Calculated properties

* anti-K2NiF4-type Bi2Ca4O, calcium self-interstitial (Ca(i)), in the growth that favours it most: r2SCAN+rVV10 with HSE06 band edges (remark: further charges may be stable) formation energy (E_F = E_g/2) 1.32 eV
* Ba4O3 (space group P-43m), interstitial H, in the growth that favours it most: r2SCAN+rVV10 with HSE06 band edges formation energy (E_F = E_g/2) 0.42 eV
* Mg2TaN3 (space group C2/m), Tm on Mg's site, site 4g at 0 0.34 0, in the growth that favours it most: r2SCAN with HSE06 band edges (remark: further charges may be stable) formation energy (E_F = E_g/2) -0.49 eV
* brownmillerite GaO5ScSr2, scandium-site nickel (Ni(Sc)), in the growth that favours it most: r2SCAN with HSE06 band edges formation energy (E_F = E_g/2) 0.01 eV
* monoclinic CaGe2MgO6 (space group C2/c), germanium-site aluminum (Al(Ge)), in the growth that favours it most: r2SCAN with HSE06 band edges formation energy (E_F = E_g/2) 1.07 eV
* trigonal BaBiO6Sb (space group P-31c), bismuth antisite on the antimony site (Bi(Sb)), in equilibrium with the phases into which the crystal would decompose: r2SCAN with HSE06 band edges formation energy (E_F = E_g/2) 0.02 eV
* alpha-N4Si3 (space group P31c), silicon-site barium (Ba(Si)), site 6c at 0.08 0.51 0, in the growth that favours it most: r2SCAN with HSE06 band edges (remark: further charges may be stable) formation energy (E_F = E_g/2) 6.29 eV
* MgZn2O3 (space group Imm2), interstitial Zn, in the growth that favours it most: r2SCAN with HSE06 band edges (remark: further charges may be stable) formation energy (E_F = E_g/2) 1.22 eV
* tetragonal O12Pb4Ti3Zr (space group I4mm), lead antisite on the zirconium site (Pb(Zr)), in the growth that favours it most: r2SCAN with HSE06 band edges formation energy (E_F = E_g/2) 0.84 eV
* trigonal AlGaN2 (space group P3m1), gallium-site magnesium (Mg(Ga)), in the growth that favours it most: r2SCAN with HSE06 band edges (remark: further charges may be stable) formation energy (E_F = E_g/2) 0.78 eV
* orthorhombic GeLi4O4 (space group Cmcm), germanium-site aluminum (Al(Ge)), in the growth that favours it most: r2SCAN with HSE06 band edges (remark: further charges may be stable) formation energy (E_F = E_g/2) 0.22 eV
* triclinic Ga3N3OZn (space group P1), oxygen-site fluorine (F(O)), site 1a at 0.48 0.48 0.7, in equilibrium with the phases into which the crystal would decompose: r2SCAN with HSE06 band edges formation energy (E_F = E_g/2) 0.30 eV
* YGG (Ga5O12Y3), gallium-site magnesium (Mg(Ga)), site 16a at 0 0 0, in the growth that favours it most: r2SCAN with HSE06 band edges (remark: further charges may be stable) formation energy (E_F = E_g/2) 0.12 eV
* alpha-O8W2Zr, tungsten antisite on the zirconium site (W(Zr)), in the growth that favours it most: r2SCAN with HSE06 band edges (remark: further charges may be stable) formation energy (E_F = E_g/2) 0.04 eV
* Ba2InGaO5 (space group Imma), F on O's site, site 8g at 0.25 0.01 0.25, in the growth that favours it most: r2SCAN with HSE06 band edges (remark: further charges may be stable) formation energy (E_F = E_g/2) -0.12 eV
* trigonal FOY, tungsten interstitial (W(i)), in the growth that favours it most: r2SCAN with HSE06 band edges (remark: further charges may be stable) formation energy (E_F = E_g/2) 5.42 eV